Computed values

With DFT-r2SCAN, we obtain for ZnAlAsSe [Pmn2₁, No. 31] a calculated band gap Eg of 2.12 eV. With DFT-r2SCAN, we obtain for LuY₂O₂Se₂Br [I4mm, No. 107] a volumetric mass density of 6.10 g/cm3, an energy relative to competing phases of 59 meV per atom and a cohesive energy Ec of 5.97 eV/atom. With r2SCAN+rVV10, we obtain for Sc₅As₄Te [P6₃/mmc, No. 194] a shear modulus G of 59 GPa and a Young's modulus E of 145 GPa. With DFT-r2SCAN, we obtain for Ti3Re2Cu [P4/mmm] a net magnetic moment μ of 0.00 μ_B/atom. Calculations on Al₅C₃N [P6₃/mmc, No. 194] with DFT-HSE06 yield a calculated minimum direct energy gap of 3.07 eV. Calculations on Fe₅SiB₂ [I4/mcm, No. 140] with DFT-r2SCAN yield a shear modulus G of 126 GPa and a Young's modulus E of 314 GPa. Calculations on SmRh3 [P63/mmc] with DFT-r2SCAN yield a volumetric mass density of 10.92 g/cm3, an energy relative to competing phases of -16 meV per atom and a density of states at the Fermi level of 0.82 per eV per atom. With r2SCAN+rVV10, we obtain for HgBeS₂ (110) [I-42d, No. 122] an EA (semi-local DFT) of 4.25 eV and an ionization potential (semilocal DFT) of 6.14 eV. With DFT-HSE06, we obtain for Zn2P2S6 [C2/m] a calculated minimum direct energy gap of 3.57 eV. Calculations on the (31-2) surface of Y4ZrN5 [C2/m] with DFT-r2SCAN yield a r2SCAN E_ads(NH₃, molecular) of -0.67 eV. Calculations on Cd3BeTe4 [I-42m] with G0W0 from r2SCAN (with r2SCAN's spin-orbit coupling added) yield a calculated direct QP gap (G₀W₀+SOC) of 2.09 eV and a lowest direct bandgap relative to the fundamental bandgap (one-shot GW with spin-orbit interaction) of 0.00 eV. With r2SCAN+rVV10, against HSE06's band edges, we obtain for Niᵢ in AgHg₂AlSe₄ [I-42m, No. 121] an energy separation between the deepest defect level and the nearest band edge of 0.31 eV.